Computed values

Task: estimate the PBEsol (partly with r2SCAN force constants) + T-matrix result for a vacancy on C's site in 4H-SiC (P63mc) (4H polytype, quasi-cubic (k) C site, charge +2) (remark: not checked against measurements; the defect's scattering is probably a little low; a charged defect's resonance can depend on the cell's size; from a small supercell, whose images affect the defect strongly; a lower structure may have been missed; this charge state may not be the stable one).
Answer: lowest phonon scattering resonance frequency (sharp or broad) from phase-shift analysis 4.7 THz

Task: estimate the r2SCAN+rVV10//rev-vdW-DF2 result for the surface reaction N2H4(ads) → 2 NH2(ads) on Rh(111) with 1.9 preadsorbed Cp ligands per nm² (surface cell area 1.57 nm²) (remark: the same calculation in rev-vdW-DF2 missed its lab check on clean surfaces' barriers; any barrier to entering the layer is left out; the slab's lower magnetic state isn't used).
Answer: transition-state energy referenced to the vapor-phase reactant -0.88 eV

Task: estimate the ωB97M-V/SMD//B3LYP-D4 result for the aqueous reaction Si(OH)3-NHSiH3 + HF2⁻ (Si–N scission, SiN_x cluster model) (microsolvated with 1 extra H2O, 1 mol·L⁻¹ etchant, associative (via adduct)) (remark: this method missed its lab check; a lower path may exist; with so few waters the barrier may be far off; ωB97M-V's Si-N barriers are far below those from measured etch rates).
Answer: gas-phase electronic contribution to the activation free energy at 25 °C -36.6 kJ mol⁻¹, contribution of implicit solvation to the free energy of activation at 25 °C 33.5 kJ mol⁻¹, ZPE contribution to ΔG‡ at 25 °C 7.8 kJ mol⁻¹, thermal enthalpy component of the free energy barrier at 25 °C -6.1 kJ mol⁻¹ and −TΔS‡ at 25 °C 63.5 kJ mol⁻¹

Q: What does RPBE on rescaled r2SCAN geometries give for a freestanding 0.71-nm-thick (0001)-oriented thin film of tungsten monocarbide (#187) (thickness 5 atomic layers, two W-terminated surfaces, plus an ordered top-side H adlayer, areal density 6.8 at./nm²) (remark: not checked against measurements)?
A: The [E(slab + n H) − E(slab) − (n/2) E(H2)]/n without ZPE is -0.61 eV.

Q: What does r2SCAN on HSE06 geometries give for Be on Al's site next to Sc on Al's site in wurtzite AlN (P63mc) (charge +1, spin 1, about C1 symmetry, nucleus: N with 1 Be at 1.71 Å, 2 Al at 1.94 to 1.97 Å and 1 Sc at 2.14 Å, 3.23 Å from the atom with the most spin)?
A: The CQ(¹⁴N) is 4.09 MHz and the spin-up minus spin-down electron count in the atom's Voronoi cell is 0.612 electrons.

Q: What does DFT-r2SCAN give for a freestanding 1.76-nm-thick (100)-oriented thin film of tantalum(III) nitride (#225) (decomposed using atomic-sphere projections, conduction along [011] at 300 K, film of 8 atomic planes)?
A: The fraction of the ballistic conductance carried by layer 1 from the top (Ta/N) is 13.5 %, the fraction of the ballistic conductance carried by layer 2 from the top (Ta/N) is 14.1 %, the fraction of the ballistic conductance carried by layer 3 from the top (Ta/N) is 11.9 %, the fraction of the ballistic conductance carried by layer 4 from the top (Ta/N) is 10.5 %, the fraction of the ballistic conductance carried by layer 5 from the top (Ta/N) is 10.5 % and the fraction of the ballistic conductance carried by layer 6 from the top (Ta/N) is 11.9 %.

Q: What does DFT-HSE06 give for H in an interstitial position next to a W dopant on a Hf site in ordered Hf0.5Zr0.5O2 (#7) (total magnetization (μB): 1 for q = +2, 2 for q = +1, metastable minimum for q = +2) (remark: the pair isn't bound at some charges; such values missed their lab check)?
A: The lattice relaxation energy in charge state +2, starting from the relaxed structure of charge state +1 is 0.89 eV, the HR factor, q = +2, starting at the q = +1 geometry is 15, the effective phonon frequency ħΩ for charge state +2 in the +2/+1 configuration coordinate diagram is 54 meV, the lattice relaxation energy in charge state +1, starting from the relaxed structure of charge state +2 is 0.88 eV, the HR factor, q = +1, starting at the q = +2 geometry is 15 and the effective phonon frequency ħΩ for charge state +1 in the +2/+1 configuration coordinate diagram is 52 meV.

Q: What does HSE06 + transition-state theory with a kT/h prefactor give for O vacancy near the amorphous La2O3/amorphous HfO2 interface (2.3 Å into the amorphous La2O3 from interface 1, total charge +1, reaction: H in the O vacancy → the vacancy + H on a nearby anion) (remark: one path at one site in one model; may include a change elsewhere in the stack; not checked against measurements)?
A: The log10 of the forward rate constant (s⁻¹) from the ZPE-corrected barrier at 125 °C is -12.2 and the log10 of the forward rate constant (s⁻¹) from the ZPE-corrected barrier at 400 °C is -1.7.

Q: What does RPBE on r2SCAN geometries give for vacancy-mediated migration of Mn in Ru2Al3 (#139) (substituting for Ru, as a complex with a vacant Ru site) (remark: not checked against measurements)?
A: The Eb(solute–vacancy), with Eb > 0 for attraction is 0.04 eV.

Q: What does r2SCAN+rVV10 on rescaled rev-vdW-DF2 geometries give for inward diffusion of B at the Ru(10-10) surface (1.4 B atoms/nm², from its most stable site on the surface to that up to 2.15 Å deep) (remark: not checked against measurements)?
A: The overall activation energy (no ZPE) is 1.57 eV.

Q: What does ωB97M-V//r2SCAN+rVV10 with a CCSD(T) cluster correction give for the reaction SiCl3* + H* → SiCl2* + HCl(g) (elimination from an adsorbed fragment; the group's Cl leaves with the other site's H, and its Si atom bonds to that site) at the two atoms of one dimer (Ge-SiCl3 and Ge-H) on 2×1-reconstructed Ge(001), otherwise H-terminated (2.56 nm² surface cell) (remark: not checked against measurements)?
A: The forward activation energy is 3.12 eV and the Ea,rev (from adsorbed products) is 1.17 eV.

Task: estimate the DD-r2SCAN result for a N dopant on an O site next to a B dopant on a Si site in alpha-quartz silicon(IV) oxide (most stable geometry for each charge state) (remark: not checked against measurements).
Answer: V_rel (q = +1, EF = VBM) -25.6 Å3 and relaxation volume ΔV_rel of the +1 charge state, Fermi energy at the conduction band edge -4.9 Å3

Q: What does HSE06 on r2SCAN geometries give for an In atom (neighbours O at 2.10, 2.11, 2.12, 2.14 and 2.36 Å; nearest metal Ga at 3.22 Å; 4.22 Å from the defect) at an O vacancy with one H 3.6 Å away (charge 0; as H on metal; the missing O was bonded to 1 In, 1 Ga and 2 Zn; the metals nearest to the vacant site are In at 2.0 Å, In at 2.0 Å, Zn at 2.1 Å, Ga at 2.6 Å and Zn at 3.3 Å) in amorphous 1:1:2 indium-gallium-zinc oxide (remark: not checked against measurements; a learned potential made the glass; it may ionize in a larger cell; this method's Ga and In couplings were 30 to 70% too small in two measured radicals; the isotropic part lacks core polarization; this form is never the stable one in HSE06)?
A: The ¹¹⁵In isotropic hyperfine coupling constant is 156 MHz, the smallest-magnitude eigenvalue of the In-115 hyperfine matrix is 154 MHz, the ¹¹⁵In hyperfine coupling tensor principal component (intermediate in magnitude) is 154 MHz and the A_max(¹¹⁵In) (hyperfine principal value of largest magnitude) is 160 MHz.

Task: estimate the DFT-r2SCAN result for an O atom (bonded to 2 In and 2 Ga; to 2 In and 1 Ga without the defect; 2.42 Å from the defect) at an O vacancy with one H 2.0 Å away (charge -1; as H on metal; the missing O was bonded to 3 In; the metals nearest to the vacant site are In at 1.7 Å, In at 1.7 Å, In at 2.2 Å, Ga at 3.6 Å and Ga at 3.6 Å) in amorphous In-Ga-Zn oxide (In:Ga:Zn = 3:1:2) (remark: not checked against measurements; a learned potential made the glass; metals trap two of the electrons, and in HSE06 such forms are almost never as stable as charge +1; without the cell's charged background, about 0.2 eV higher per unit of positive charge; with the core hole its sign may differ).
Answer: ΔEB(O 1s, initial state) with respect to the pristine-film O average -0.09 eV and O 1s BE shift (initial state only, same atom, defective minus pristine) -0.14 eV

Task: estimate the DFT-HSE06 result for a Lu dopant on a Hf site next to an In dopant on a Hf site in monoclinic hafnium dioxide (charge -1, spin 1/2, about C1 symmetry, nucleus: Hf with 7 O at 2.05 to 2.21 Å, 2.1 Å from the atom with the most spin) (remark: this charge is never the stable one; the isotropic part lacks core polarization).
Answer: principal component of A(¹⁷⁷Hf) with the smallest absolute value -20.3 MHz, ¹⁷⁷Hf A-tensor eigenvalue of intermediate magnitude -21.5 MHz and largest-magnitude principal value of the ¹⁷⁷Hf hyperfine tensor -23.4 MHz

Q: What does r2SCAN+rVV10 on rescaled rev-vdW-DF2 geometries give for a substitutional Ag impurity at a lattice site 4.6 Å beneath the (100) surface of Mo (remark: the same calculation in rev-vdW-DF2 missed its lab check on pure metals)?
A: The formation energy of substitutional Ag on the Mo site (referenced to the elemental solids) is 2.17 eV.

Task: estimate the rev-vdW-DF2 result for Si2Cl6 adsorbed on Ni/Si-terminated NiSi(111) precovered with 1.9 dmap per nm² (1.54 nm² cell, dmap: 1-dimethylamino-2-propoxide) (remark: this method missed its lab check on clean surfaces; the layer has a lower arrangement that the search missed; the clean surface's cell may differ in width).
Answer: shift in adsorption energy vs. the clean surface (positive if weaker) -0.02 eV

Q: What does HSE06 on r2SCAN geometries give for Mg-doped GaAlAs2 (P-4m2, 6.25% of Ga sites substituted, 6.8×10²⁰ cm⁻³) (long-range-ordered alloy, regularly spaced neutral dopants, constrained to the pristine r2SCAN cell, no SO coupling) (remark: this method missed its lab check)?
A: The blue shift of the absorption edge is 0.290 eV, the free-hole optical mass m_opt is 0.488 m_e and the intraband plasma frequency is 1.39 eV.

Q: What does ωB97X-D3(BJ) give for the transition state of the gas-phase oxidative addition Rh(C2H4)2(acac) + CH4 → RhH(C2H4)2(acac)(CH3) (singlet path; acac: acetylacetonate)?
A: The imaginary frequency magnitude is 926 1/cm and the net charge of the first reactant fragment from Hirshfeld population analysis is 0.08 e.

Task: estimate the RPBE at r2SCAN's lattice result for H in an interstitial position next to a F dopant on an O site in tetragonal tin(II) oxide (q = 0, slightly distorted from C2v to C2).
Answer: mean H–Sn distance (defect H to 2 Sn neighbours) 1.939 Å and mean F–Sn distance (defect F to 2 Sn neighbours) 2.176 Å

Task: estimate the LAK with a full core hole on r2SCAN geometries result for an O atom (neighbours Ga at 1.86 Å (which has 5 O), Ga at 1.87 Å (4 O), Ga at 1.90 Å (5 O); 3.82 Å from the defect) at an O vacancy (charge 0; the missing O was bonded to 3 Ga; nearest metals Ga at 1.5 Å, Ga at 1.8 Å, Ga at 2.1 Å, Ga at 3.2 Å and Ga at 3.5 Å) in amorphous In-Ga-O with In:Ga = 1:5 (broadened by 1 eV, energy scale aligned to the experimental peak of ZnO) (remark: not checked against measurements; a learned potential made the glass).
Answer: O K-edge XAS peak cross-section (1st of 4 peaks) 1.02 Mb, O K-edge XAS peak cross-section (peak 2 of 4) 0.93 Mb, O K-edge XAS peak height (absolute cross section, 3rd of 4 peaks) 0.95 Mb and σ_abs at the 4th of 4 O K-edge maxima 0.87 Mb

Task: estimate the HISS result for a Ni dopant on a Ti site in rutile (titanium(IV) oxide) (net spin moment: 1 μB for charge -1, 2 μB for charge -2) (remark: depends on the cell's size; such values missed their lab check).
Answer: photoluminescence linewidth at 0 K for recombination of a conduction-band electron with the defect in charge state -1 0.65 eV

Task: estimate the RPBE//rev-vdW-DF2 result for the reaction tmm* → CH2CCH2* + CH2* on Al-terminated NiAl(100) (tmm: trimethylenemethane) (remark: not checked against measurements).
Answer: ΔE of reaction with adsorbates at infinite separation 0.20 eV

Task: estimate the RPBE on r2SCAN geometries result for interstitial Mg diffusion in hafnium(IV) carbide (#225) (remark: not checked against measurements).
Answer: barrier to long-range 3D migration 1.49 eV and dissolution energy of Mg at the rate-limiting saddle point (reference: bulk magnesium) 9.20 eV

Q: What does HSE06 (relaxed in HSE06) give for substitutional F on the O site in amorphous In-Zn-O (In:Zn = 1:2) (at an O site originally bonded to Zn at 1.95 Å, In at 2.15 Å, In at 2.23 Å, Zn at 2.46 Å, In at 2.48 Å) (remark: a learned potential made the glass; not checked against measurements; one site in one model)?
A: The O vacancy filling energy relative to ½F2 (q = 0 empty, q = +1 filled, EF at the CBM, negative if exothermic) is -5.37 eV and the O vacancy filling energy relative to ½F2 (q = +2 empty, q = +1 filled, EF at the CBM, negative if exothermic) is -3.73 eV.

Task: estimate the rev-vdW-DF2 on r2SCAN+rVV10 geometries result for the reaction Ge-Se + H2O → Ge-OH + H-Se of one molecule with one Ge-Se bond in GeSe (amorphous) (via the lowest-energy TS located among the bonds studied) (remark: barely checked against measurements; a learned potential made the glass; probably about 0.2 eV too low, to judge by coupled cluster on molecules).
Answer: activation energy relative to the molecule's lowest-energy state next to the bond 0.53 eV

Q: What does r2SCAN+rVV10 give for the reaction HF(g) → HF(surface, split or whole) on reconstructed, initially bare β-Si3N4(0001) surface with 0.7 HF/nm² adsorbed (1.50 nm² surface cell) (remark: not checked against measurements; its edge-sharing tetrahedra may be unusually reactive)?
A: The average ΔE of reaction over the coverage range from zero to the present coverage is -4.32 eV.

Task: estimate the r2SCAN on HSE06 geometries result for a Fe dopant on a Mg site in magnesium monoxide (charge -1, spin 3/2, about D2h symmetry, nucleus: Mg with 6 O at 2.00 to 2.11 Å, 4.22 Å from the atom with the most spin, mean of 4 alike) (remark: the isotropic part lacks core polarization).
Answer: ²⁵Mg isotropic hyperfine coupling constant -0.84 MHz and b(²⁵Mg) = (A∥ − a)/2 -0.10 MHz

Q: What does DFT-r2SCAN give for Sn in an interstitial position in tantalum(IV) carbide (#225) (remark: not checked against measurements; it pushes an atom of C off its site)?
A: The dissolution energy of Sn, referenced to bulk Sn is 13.19 eV.

Q: What does DFT-r2SCAN give for a Na dopant on a Cd site next to an Ag dopant on a Cd site in cadmium(II) telluride (Cs geometry, charge q = 0)?
A: The ⟨d(Na–Te)⟩ (defect Na, 3 neighbors, 64-site cell, 1 k-point) is 3.122 Å and the net spin magnetic moment is 0 μB.

Q: What does ωB97X-D3(BJ) give for the gas-phase ligand exchange TiHF3 + SiH4 → TiH2F2 + SiH3F?
A: The Δ‡S at 298 K and 1 bar (singlet PES, referenced to separated reactants) is -135.4 J/(mol K) and the ΔE_ZPE (singlet TS minus separated reactants) is 8.1 kJ mol⁻¹.

Task: estimate the r2SCAN+rVV10 on rev-vdW-DF2 geometries result for an ordered monolayer of the phosphonic acid C18H39O3P (R-PO(OH)2 → RPO3H* + H*, R = octadecyl, H* on a surface anion) on bare tetragonal SrTiO3(001), SrO-ended (Γ = 2.2 molecules nm⁻², 2/cell) (remark: this kind of calculation missed its lab check; such changes were mostly too negative; protons moved, so the layer isn't quite the equation's product; includes a rearrangement of the surface).
Answer: ΔWF upon coating (vacuum-level offset, band bending not included) 2.10 eV